[N12] orthorhombic Au₃Ga₂Al (001) in Pmmn, no. 59, t_film = 15.7 Å (remark: doubtful: it includes the strain energy of another functional's geometry): surface energy = 0.91 J/m²
[DFT-HSE06] orthorhombic Y₂AgNi₃Ge₄ in C222, no. 21, Si(Ge) defect (site 2 of 3), substituted fraction x = 1/12: density of states within about 0.4 eV of the Fermi level = 0.325 states/eV per atom
[DFT-HSE06] trigonal SrMg₅Bi₄ in P-3m1, no. 164, Lu(Sr) defect, substituted fraction x = 1/4 (remark: doubtful: the k-mesh, or the interpolation on it, may be too coarse): theoretical widest gap near the Fermi level = 0.418 eV
[DFT-r2SCAN] monoclinic AcAlS₃ in C2/m, no. 12, As(S) defect (next to 2 Al), substituted fraction x = 1/18: theoretical widest gap near the Fermi level = 0.840 eV, theoretical gap between filled and empty levels = 0.803 eV